DFT results

r2SCAN+rVV10 gives PtInTe (R-3m) a mass density of 9.91 g/cm³, a decomposition energy ΔEd (compound minus competing phases) of 112 meV per atom, an atomization energy per atom of 4.19 eV/atom and a density of states at the Fermi energy of 0.34 per eV per atom.
r2SCAN predicts that Bi2Zr9N6 (P-31m) has a mass density of 7.90 g/cm³, an atomization energy per atom of 6.30 eV/atom and a density of states at the Fermi energy of 0.40 per eV per atom.
r2SCAN gives CaSc8In22TcS48 (R3) a mass density of 4.31 g/cm³, a decomposition energy ΔEd (compound minus competing phases) of 59 meV per atom and an atomization energy per atom of 4.05 eV/atom.
r2SCAN gives Lu2CrO6 (P2_12_12_1) a mass density of 7.83 g/cm³, a decomposition energy ΔEd (compound minus competing phases) of 117 meV per atom and an atomization energy per atom of 6.09 eV/atom.